Computed values

Compound & System & Theory & Remark & C_Q(⁶⁷Zn) [MHz] \\
\hline
amorphous In-Ga-Zn oxide (In:Ga:Zn = 5:1:3) & Zn atom (bonded to 4 O at 1.89 to 2.06 Å), defect-free, quenched sample 3 & r2SCAN with semicore states & such values missed their lab check; a learned potential made the glass & 24.0 \\